1. wurtzite GaN, Be_Ga–Mg_Ga pair, charge -1, spin 1/2, about C1 symmetry, nucleus: Ga with 4 N at 1.94 to 1.96 Å, 3.44 Å from the atom with the most spin: r2SCAN on HSE06 geometries (remark: the sign means little, as η is near 1) ⁶⁹Ga quadrupolar coupling constant C_Q -5.98 MHz